Simulation summary

InHg2AgS4 in No. 121 / SOGGA / lowest optical phonon at the zone centre (negative if imaginary): 27.72 cm⁻¹
ordered Sc0.5In0.25Al0.25N in No. 12, under uniaxial strain of -0.8% in the [100] direction / PET-MAD-S 1.6 (machine-learned potential) / lowest optical phonon at the zone centre (negative if imaginary): 172.0 cm⁻¹